Computed values

1. Tl2SCl6 (Immm), on the lattice of K2SCl6: r2SCAN+rVV10 calculated min. direct gap 2.422 eV
2. zirconium triselenide (P2$_1$/m), -1.5% (001) biaxial strain: HSE03+SOC calculated min. direct gap 0.905 eV
3. stannite Ag$_2$CdS$_4$Sn: sX-LDA calculated min. direct gap 1.116 eV
4. SSe$_5$Zr$_3$ (P3m1), under biaxial strain of +2% in the (0001) plane, other dimensions fixed: LDA (remark: doubtful: the gap is so narrow that the bands may be crossed or inverted) calculated min. direct gap 0.660 eV